| crystal | system | method | remark | transition level above valence band of 4H-SiC (+1/0) [eV] | transition level above valence band of 4H-SiC (0/-1) [eV] |
|---|---|---|---|---|---|
| threefold-coordinated Si atom with one dangling bond and three C neighbours, near the interface between SiO₂ and the polar (0001) and (000-1) faces of 4H-SiC (model no. 2) | 4H-SiC(0001) Si-face/SiO₂, interface no. 1, 0.8 Å on the semiconductor side | r2SCAN meta-GGA | one site in one model; the same calculation in HSE06 failed its lab check | 1.27 | 2.52 |